With HSE06, we obtain for SnPt3S8 (space group C2/m) (on the lattice of SnPt3Se8) a calculated VBM–CBM gap of 1.67 eV.
With vdW-DF-cx, we obtain for TiBrI2 (space group No. 40) (+2% strain applied along the [010] axis) a calculated VBM–CBM gap of 0.00 eV.
Calculations on TaCoSi (space group No. 216) with r²SCAN+rVV10 yield a calculated VBM–CBM gap of 1.44 eV.
With r²SCAN+rVV10, we obtain for Ge4Sb2S7 (space group No. 166) a calculated VBM–CBM gap of 0.39 eV.
Calculations on GaCoF6 (space group No. 148) (+1.5% strain applied along the [0001] axis) with v2-sregTM (remark: doubtful: the run may have ended in a false, metastable or unconverged electronic or spin state) yield a calculated VBM–CBM gap of 0.00 eV.
Calculations on LiO2Br (space group No. 63) with DD-RSH-CAM yield a calculated VBM–CBM gap of 4.72 eV.
With HSE06, we obtain for ZnMn2TiO6 (space group No. 146) (ε_biax = +0.75% in the (0001) plane) a calculated VBM–CBM gap of 2.62 eV.
Calculations on Ag2SnSTe2 (space group No. 156) with HSE06 yield a calculated VBM–CBM gap of 0.00 eV.
With HSE06@PBE, we obtain for Ca2AsI (space group No. 156) (+2.25% shear, axes [0001] and [1-100]) a calculated VBM–CBM gap of 2.77 eV.
With GW (G0W0@HSE06), we obtain for Sn2SeTe (space group Pmn21) (+1.6% uniaxial strain along [100]) a calculated VBM–CBM gap of 0.83 eV.
Calculations on C4H4Cl2 (space group No. 2) (pressurized to 4.5 GPa) with TASK yield a calculated VBM–CBM gap of 2.67 eV.
Calculations on GdAgOSe (space group No. 129) with PBEsol yield a calculated VBM–CBM gap of 0.99 eV.
With HSE06, we obtain for FeIrPtGa (space group No. 216) a calculated VBM–CBM gap of 0.00 eV.
Calculations on barium thiosilicate (space group No. 40) (keeping the Sr2SiS4 lattice) with DSH yield a calculated VBM–CBM gap of 4.62 eV.
Calculations on Au12Bi3Sb (space group Fmm2) with TM yield a calculated VBM–CBM gap of 0.00 eV.
Calculations on Rb2NiBr5 (space group No. 107) with PBEsol yield a calculated VBM–CBM gap of 0.16 eV.